First-principles data

The (100) surface plane of LiCu₂AlS₄ [I4̄, #82] was studied in r2SCAN, where its surface energy equals 0.51 J/m².